First-principles data

When the complex formed by an arsenic atom occupying a silicon lattice site and a silicon vacancy in 4H-carborundum [P6_3mc] (4H polytype, charge -2, spin 1/2, on the quasi-cubic site of Si and the quasi-cubic site of Si, about C1 symmetry, nucleus: C with 4 Si at 1.88 to 1.90 Å, 2.91 Å from the atom with the most spin) is calculated with PBEsol on HSE06 geometries, the isotropic ¹³C hyperfine coupling constant is 11.7 MHz, the anisotropic ¹³C HFC A_aniso (A∥ = A_iso + 2A_aniso) is 5.94 MHz and the Voronoi atomic spin population ρ is 0.052 electrons.